DFT results

When Cu at the coincidence interface of Ir(111) with TiN(001) (one solute atom per 1.02 nm², matched at 16:11 surface cells, rotated by 4.3°, TiN strained by 3.6% and 0.3%) is calculated with r2SCAN (remark: not checked against measurements; an idealized interface, with no sites tried inside the TiN; may not be fully relaxed), the free-surface segregation energy from a substitutional site in bulk Ir (negative if bound) (solute on the TiN fracture surface) is 1.70 eV.
When a Bi atom occupying a Ge lattice site in rutile GeO₂ (space group P4₂/mnm, no. 136) is calculated with r2SCAN, the unpaired electrons (charge +1) is 0.0, the unpaired electrons (charge 0) is 1, the unpaired electrons (charge -1) is 0.0 and the local moment on the Bi atom (charge 0, in its PAW sphere) is 0.20 μB.
We ran r2SCAN on Pd on C's site in Ti2AlC (space group P63/mmc) (remark: not checked against measurements) and found that its solution energy (against bulk Pd and diamond) is 6.01 eV.
We ran r2SCAN on an O atom (bonded to 4 In; 3.76 Å from the defect) at interstitial H (charge +1; as a hydroxyl; nearest metals Zn at 2.5 Å, In at 2.6 Å, In at 2.7 Å, In at 2.9 Å and In at 3.1 Å) in amorphous In-Zn oxide (In:Zn = 5:1) (remark: not checked against measurements; a learned potential made the glass; without the cell's charged background, about 0.2 eV higher per unit of positive charge; with the core hole its sign may differ) and found that its initial-state O 1s binding-energy shift (relative to its element's mean in the defect-free film) is 0.27 eV and its initial-state O 1s binding-energy shift (relative to the same atom without the defect) is -0.05 eV.
When a Bi atom occupying a Zr lattice site in monoclinic O₂Zr (space group P2₁/c, no. 14) (spin magnetic moments of 0 and 1 μB in charge states +1 and 0, respectively) is calculated with HSE06 (remark: one charge is never the lowest (negative U); the host also self-traps holes; such barriers missed their lab check, and real ones can be far lower), the classical capture barrier from the configuration-coordinate curves (hole capture at charge 0) is 0.35 eV and the Marcus capture barrier (hole capture at charge 0) is 0.25 eV.
We ran ωB97M-V/C-PCM//B3LYP-D4 on the aqueous oxidation of the Ga-As bond of Ga(OH)2(H2O)-AsH2 (a cluster model of GaAs) by H2O2 (3 further explicit waters, etchant at 1 mol/L, multistep oxidation) (remark: this method missed its lab check; B3LYP-D4 and ωB97M-V disagree, so the saddle may be misplaced; probably too high, as this functional overestimates saddles with a long O-O bond; the metal has fewer neighbors than in many solids, so may react far more easily than its film; the metal may hold too few waters; ωB97M-V's barriers on metals are below measured ones) and found that its log10 of the Eyring rate per bond in s⁻¹ (25 °C, 1 mol/L of etchant) is -10.3.
When InMe3 adsorbed on GaAs(100)-(2×2), ending in As dimers with one H each (0.78 intact molecules per nm²) is calculated with rev-vdW-DF2//r²SCAN+rVV10 (remark: not checked against measurements; at best metastable, as a reacted form is lower in r2SCAN+rVV10), the adsorption energy (negative if bound) is -0.72 eV.
When a Ga atom (bonded to 4 O; 3.93 Å from the defect) at interstitial H (charge -1; as a hydroxyl; nearest metals Ga at 2.3 Å, Zn at 2.6 Å, In at 2.7 Å, Ga at 2.7 Å and Ga at 3.0 Å) in amorphous In-Ga-Zn oxide (In:Ga:Zn = 3:2:1) is calculated with r2SCAN (remark: such values missed their lab check; a learned potential made the glass; it may ionize in a larger cell; metals trap two of the electrons, and in HSE06 such forms are almost never as stable as charge +1), the quadrupole coupling C_Q of ⁷¹Ga is -16.9 MHz and the field-gradient asymmetry η is 0.14.
When the loss of one F atom from adsorbed BH₂F to the Ir(100) surface, leaving BH₂* and F* is calculated with r²SCAN+rVV10//rev-vdW-DF2 (remark: the same calculation in rev-vdW-DF2 missed its lab check; the path may rise further; only an estimate, as no saddle converged; a reactant or product has no intact minimum; further bonds break past the saddle), the energy of the transition state relative to the gas-phase reactant is -0.18 eV.
We ran transition-state theory on RPBE with PBEsol's prefactor on a lone Ti adatom at a B-type step edge on the Ti(0001) surface (remark: the same calculation in r2SCAN+rVV10 missed its lab check on barriers; functionals disagree on its spin; only a scale, as the barrier is under 3 kT) and found that its rate per path of hopping along the step's foot (400 °C) is 1.8e+11 s⁻¹.
When a 6-layer stack of WS2 in AbA BcB AbA BcB CaC AbA stacking (sites lettered from the bottom, anions in capitals) is calculated with rev-vdW-DF2 (remark: not checked against measurements; this method probably binds layers somewhat too strongly), the interlayer binding energy (per interface) is 22.58 meV/Å².
When the bond scission step Si(CH₃)₂(OC(CF₃)(CHC(CF₃)(O)))(ad) → Si(CH₃)(OC(CF₃)(CHC(CF₃)(O)))(ad) + CH₃(ad) at the (111) face of Cu is calculated with harmonic transition-state theory on optB88-vdW//rev-vdW-DF2 (remark: the same calculation in rev-vdW-DF2 missed its lab check on barriers), the log10 of the forward rate constant in s⁻¹ (200 °C) is 1.3, the log10 of the forward rate constant in s⁻¹ (300 °C) is 3.3, the log10 of the forward rate constant in s⁻¹ (400 °C) is 4.8 and the log10 of the backward rate constant in s⁻¹ (300 °C, per site at unit coverages) is 10.2.